First-principles data

Q: What does optB86b-vdW on r²SCAN geometries give for vanadium diffusing by the vacancy mechanism in cubic IrAl (#221) (substitutional on the Ir site, paired with V_Ir) (remark: not checked against measurements; an upper bound; activation energies built on it missed their lab check)?
A: The barrier to long-range 3D migration is 4.64 eV and the E_saddle,max (solute hops) − E_min (solute–vacancy pair) is 3.10 eV.

Task: estimate the r²SCAN+rVV10 result for the etch reaction CdF2(s) + HBr(g) → CdFBr(g) + HF(g) of bulk solid phase of CdF2 (Fm-3m).
Answer: overall energy of reaction per atom etched 2.22 eV

Q: What does DD-RSH-CAM give for Pt_i in fluorite calcium fluoride (remark: a lower state may be missing; the guest may have taken a host atom's site; a further charge may be stable; the carriers may be the host's own; a charge may not be stable; this method missed its lab check)?
A: The highest thermodynamically stable charge state is 4 e.

Task: estimate the GGA-PBEsol result for grain-boundary Mg in bcc W, S3 (112)[1-10] symmetric tilt boundary (area per solute atom of 0.74 nm²) (remark: only its sign in r2SCAN was checked against measurements).
Answer: change in Griffith work of interfacial separation per solute atom (Rice-Wang, negative if embrittling), solute kept at the site where cleavage finds it -1.79 eV

Task: estimate the r²SCAN on r²SCAN+rVV10 geometries result for a surface Si atom (bonded to 4 Ni and Si, and to N of the adsorbate; level with the adsorbate-free surface's top heavy atom) beside intact adsorbed tBuNH2 on bare (010) surface of NiSi (space group Pnma, b < a and b < c) (adsorbed at an areal density of 0.89/nm²) (remark: the thin slab distorts; the surface is metastable, as it has a lower form).
Answer: Bader atomic charge q(Si) in the electronic ground state 0.76 e and QTAIM charge of Si in the presence of the core hole, including the hole's charge 0.02 e

Task: estimate the optB88-vdW//rev-vdW-DF2 result for the reaction Co(Me-amd)2(g) + 2 SiH2I2(g) → CoSi2(s) + 2 C2H2(g) + 4 HCN(g) + 7 H2(g) + 2 I2(g) (Me-amd: N,N'-dimethylacetamidinate) (remark: this method missed its lab check, putting depositions too far uphill).
Answer: reaction energy from total electronic energies 12.06 eV, reaction free energy at 200 °C with each gas at 1 bar 2.94 eV, reaction free energy at 300 °C with each gas at 1 bar 1.39 eV and reaction free energy at 400 °C with each gas at 1 bar -0.19 eV

Task: estimate the HSE06 result for Tc_Ti in rutile titania (charge 0, spin 3/2, about D2h symmetry, nucleus: Tc with 6 O at 1.99 to 2.00 Å, part of the defect and with the most spin).
Answer: integrated spin magnetization in the atom's Voronoi volume 2.341 electrons, integrated s spin density inside the atomic PAW sphere 0.010 electrons, net p-electron spin within the atom's projector augmented-wave sphere 0.007 electrons, d-orbital spin population in the atom's PAW sphere 2.242 electrons and f-projected spin magnetization within the atom's PAW sphere 0.002 electrons

Q: What does r²SCAN-D4/SMD//B3LYP-D4 give for the aqueous oxidation of the Si-Si bond of SiH(OH)-SiH2 in the ring SiH(OH)(SiH2)3 (a cluster model of amorphous silicon) by H2O2 (3 extra explicit H2O, [etchant] = 1 M, multistep oxidation pathway) (remark: this method missed its lab check)?
A: The G(reactant complex) − G(separated reactants) at 25 °C is 19.8 kJ mol⁻¹, the ΔGIM relative to the sum of the isolated reactants (adduct intermediate, T = 25 °C) is 44.5 kJ mol⁻¹, the relative free energy ΔG of transition state 2 (4 H transfers accompanying Si–O formation and rupture of Si–Si and O–O) at 25 °C with the separated reactants taken as zero is 38.0 kJ mol⁻¹ and the ΔGPC relative to isolated reactants (T = 25 °C) is -532.3 kJ mol⁻¹.

Q: What does PBEsol on r²SCAN geometries give for Be_N in hexagonal tantalum mononitride (#187) (rich limits from the elemental reference phases or the onset of spontaneous vacancy formation, neglecting secondary compound phases) (remark: not checked against measurements; may not be converged with the cell's size)?
A: The dissolution energy of Be from bulk Be (Ta-rich) is 3.75 eV and the dissolution energy of Be from bulk Be (N-rich) is 6.41 eV.

Q: What does r²SCAN give for t-phase Hf0.5Zr0.5O2 (P42/nmc) with 3.12% Ba (cation-site basis) and 1.56% compensating O vacancies (O-site basis) (coherent with the (111) plane of the polar phase at -3% biaxial strain, in its own most stable orientation, one SQS supercell (Zr16Hf15BaO63)) (remark: the same calculation in r2SCAN+rVV10 missed its lab check; the tetragonal cell is distorted, and is tetragonal only on average)?
A: The ΔE relative to the polar Pca2_1 film is -30.2 meV per formula unit.

Task: estimate the DD-RSH-CAM result for Rh on In's site in InAl3As4 (P-43m) (an ordered alloy) (remark: less sure for a partly filled d or f shell; a charge may not be stable).
Answer: (+2/+1) charge transition level above the VBM 0.08 eV, (+2/+1) charge transition level below the CBM 2.17 eV, (−1/−2) charge transition level above the VBM 2.12 eV and (−1/−2) charge transition level below the CBM 0.14 eV

Q: What does PBEsol on HSE06 geometries give for the Mg_Si-Li_i associate in alpha-quartz silicon dioxide (charge 0, spin 1/2, about C1 symmetry, nucleus: Si with 4 O at 1.59 to 1.67 Å, 1.67 Å from the atom with the most spin)?
A: The integrated spin magnetization in the atom's Voronoi volume is -0.007 electrons.

Q: What does harmonic transition-state theory on r²SCAN+rVV10//rev-vdW-DF2 give for cyclo[CCH2CHCHCCHCHCH](ads) + O(ads) → cyclo[CCHCHCHCCHCHCH](ads) + OH(ads) on Rh(100) (remark: the same calculation in rev-vdW-DF2 missed its lab check on barriers)?
A: The log10 of the forward rate constant in s⁻¹ at 200 °C, per site at unit coverages is 2.5, the log10 of the forward rate constant in s⁻¹ at 300 °C, per site at unit coverages is 4.3, the log10 of the forward rate constant in s⁻¹ at 400 °C, per site at unit coverages is 5.7 and the log10 of the reverse rate constant in s⁻¹ at 300 °C, per site at unit coverages is 2.9.

Q: What does HSE06 on r²SCAN geometries give for an O atom (bonded to 3 Ga; 2.45 Å from the defect) at an O vacancy with one H 2.1 Å away (charge -1; as H on metal; the missing O was bonded to 1 In and 2 Ga; the metals nearest to the vacant site are Ga at 1.4 Å, In at 1.7 Å, Ga at 2.5 Å, Ga at 3.4 Å and Ga at 3.4 Å) in amorphous indium gallium oxide with an atomic In:Ga ratio of 1:1 (remark: such values missed their lab check; a learned potential made the glass; the structure isn't a minimum in HSE06; metals trap two of the electrons, and in HSE06 such forms are almost never as stable as charge +1)?
A: The ¹⁷O quadrupole coupling C_Q (eQV_zz/h) is 5.43 MHz.

Q: What does r²SCAN give for the recoil ejection of O from the surface of bare monoclinic ZrO2(-111) (kick 25° from the outward normal at a random open azimuth to the O atom, which has 2 O-Zr bonds to the surface and is outermost, 1.33 nm² cell at 0 K) (remark: not checked against measurements)?
A: The rigid dissociation energy for loss of neutral O (no atoms relaxed) is 9.42 eV.

Q: What does ωB97M-V/SMD//B3LYP-D4 with 12 explicit outer waters give for the aqueous reduction reaction [WOF5]⁻ + H⁺ + e⁻ ⟶ [WF5(OH)]⁻ (remark: the method's mean absolute error on like measurements is 0.19 V; a species often fell apart among outer waters)?
A: The E⁰ vs. standard hydrogen electrode is -0.47 V.